Zn₃CdS₄ (230) surface (space group Pmn2₁) by r2SCAN+rVV10 → surface energy 0.61 J/m²
AlMn₅V₄ (space group P4/m) by r2SCAN → density 6.24 g/cm³, energy above competing phases 10 meV/atom, cohesive energy 4.12 eV/atom, states at Fermi level 0.40 per eV per atom
TcCuO₄ (space group I4̄) by r2SCAN → net moment 0.00 μB per atom
GaHf₂C (space group P6₃/mmc) by r2SCAN → bulk modulus 150 GPa